{"compound": "Cr2In", "space_group": "No. 139", "method": "DFT-LDA", "electronic DOS in a window of about ±0.2 eV centered on the Fermi energy [states/eV per atom]": 0.932, "average Fermi velocity [10⁵ m/s]": 2.820}
{"compound": "monoclinic InSe", "system": "sheet, 1 ML", "method": "MACE-MPA-0 (machine-learned potential)", "remark": "doubtful: it includes the strain energy of another functional's geometry", "ΔE_f [eV/atom]": -0.48}